Calculated properties

LaCr2P2 [I4/mmm]; r2SCAN meta-GGA; reflectance at 450 nm: 40 %; reflectance at 550 nm: 47 %; reflectance at 633 nm: 46 %; reflectance at 650 nm: 46 %
ordered Hf2In0.5Ga0.5C [P-6m2]; r2SCAN meta-GGA; plasma energy ħω_p: 4.11 eV; r.m.s. Fermi speed: 6.63 ×10⁵ m/s; product of electrical resistivity ρ and carrier mean free path λ: 20.0 ×10⁻¹⁶ Ω m²; minimum plasma frequency: 1.63 eV; maximum plasma energy ħω_p: 4.90 eV; best-axis ρλ: 14.4 ×10⁻¹⁶ Ω m²
AlSiSe3 [P-31m]; r2SCAN+rVV10; G-modulus: 21.3 GPa; Young modulus: 53.5 GPa; transverse contraction ratio: 0.26; density ρ: 4.25 g/cm^3; modulus of hydrostatic compression: 26.7 GPa; universal elastic anisotropy index: 8.8
C12H13NO3RuSi [P-1], 99Ru Mössbauer spectrum; r2SCAN+rVV10; δ(Ru) relative to metallic Ru: -0.11 mm/s; Ru quadrupole interaction eQV_zz: 1.36 mm/s; electric field gradient V_zz at Ru: 17.6 ×10²¹ V/m²; EFG asymmetry parameter η at the Ru site: 0.43
LaMg5Ga3 [Cmcm]; r2SCAN meta-GGA; position of the reflectivity dip: 570 nm; reflectance R(λ_dip): 60 %
C8H11Cl2NPtSe [P-1]; r2SCAN+rVV10; heat of formation: -0.2 eV atom⁻¹
Y3RhZn8 [R3m]; r2SCAN meta-GGA; number of electrons in occupied 4d states per Y atom: 2.7; occupied Y 4d band center relative to the Fermi level: -2.10 eV; number of electrons in occupied 4d states per Rh atom: 8.6; occupied Rh 4d band center relative to the Fermi level: -2.06 eV; number of electrons in occupied 3d states per Zn atom: 10; occupied Zn 3d band center relative to the Fermi level: -7.52 eV
LuCrO2 [P2/c]; r2SCAN meta-GGA; T_MF: 792 K; Weiss temperature θ_W: -907 K; energy span of the magnon dispersion: 108 meV; maximum spin wave speed c_max: 36 km s⁻¹; minimum spin-wave velocity: 5.4 km s⁻¹
ordered SrIn0.75Ga0.25 [Pmm2]; r2SCAN meta-GGA; interband contribution to ε_2 at 0.5 eV: 14; interband contribution to ε_2 at 0.75 eV: 16; interband contribution to ε_2 at 1 eV: 19; interband contribution to ε_2 at 1.25 eV: 19; interband contribution to ε_2 at 1.5 eV: 23; interband contribution to ε_2 at 2 eV: 15
RhAl6Si2 [P-62m]; r2SCAN meta-GGA; optical dielectric constant (real part, 633 nm): 15; imaginary part of the dielectric constant at a wavelength of 633 nm: 45
TaVMo3 [Cmcm]; r2SCAN meta-GGA; interband contribution to ε_2 at 0.5 eV: 69; interband contribution to ε_2 at 0.75 eV: 49; interband contribution to ε_2 at 1 eV: 37; interband contribution to ε_2 at 1.25 eV: 38; interband contribution to ε_2 at 1.5 eV: 33; interband contribution to ε_2 at 2 eV: 28
C14H10O5 [C2/c]; HSE06 hybrid DFT; calculated E_gap: 3.9 eV
ordered Cs0.5Rb0.5I [P4/mmm]; r2SCAN+rVV10; calculated lowest direct bandgap including spin-orbit interaction: 4.24 eV
ScIr3 [I4/mmm]; r2SCAN meta-GGA; ⟨V_Bader⟩(Sc): 8.7 Å3; ⟨V_Bader⟩(Ir): 17.2 Å3
Mg3TeO6 [R-3]; r2SCAN meta-GGA; bandgap pressure coefficient α_P: 53.7 meV/GPa; calculated hydrostatic deformation potential of the gap (dE_g/dlnV): -7.35 eV; calculated dE_g^dir/d ln V: -7.76 eV; modulus of hydrostatic compression: 137 GPa
Ca2ZnGa [P4/mmm]; r2SCAN meta-GGA; plasma energy ħω_p: 4.67 eV; r.m.s. Fermi speed: 6.61 ×10⁵ m/s; product of electrical resistivity ρ and carrier mean free path λ: 16.2 ×10⁻¹⁶ Ω m²; minimum plasma frequency: 3.93 eV; maximum plasma energy ħω_p: 5.88 eV; best-axis ρλ: 11.5 ×10⁻¹⁶ Ω m²
ordered AgBSe0.5S1.5 [C2]; r2SCAN meta-GGA; G-modulus: 26.4 GPa; Young modulus: 72.2 GPa; transverse contraction ratio: 0.37; density ρ: 5.10 g/cm^3; modulus of hydrostatic compression: 87.4 GPa; universal elastic anisotropy index: 0.64
YHf3Rh4 [R-3m]; r2SCAN meta-GGA; ħω_p (intraband, unscreened): 3.69 eV; smallest eigenvalue of the unscreened plasma frequency tensor: 3.11 eV; lowest plasmon energy: 12.68 eV; −Re(ε)/Im(ε) at a wavelength of 633 nm: 0.15; solar absorptivity of the opaque material: 43 %; daylight transmission at 10 nm thickness: 30 %
Cs2VAs2 [Ibam]; r2SCAN+rVV10; ⟨q_Bader⟩(Cs): 0.73 e; ⟨q_Bader⟩(V): 1.14 e; ⟨q_Bader⟩(As): -1.30 e
CsRbSiTe2Se [C2/m]; HSE06 hybrid DFT; calculated E_gap: 2.4 eV
IrPS [Pca21]; r2SCAN with spin–orbit coupling; band gap E_g including spin-orbit coupling (r2SCAN): 1.83 eV
Cs2Ag2Ni(SCN)6·2H2O [P2_1/c]; r2SCAN+rVV10; heat of formation: -0.3 eV atom⁻¹
Rb4NaCd3F12 [Im-3m]; r2SCAN meta-GGA; heat of formation: -2.6 eV atom⁻¹
Zn4MnS5 [Cm]; r2SCAN meta-GGA; E(VB) − E(VB−1) in the spin channel of the valence-band maximum: 0.13 eV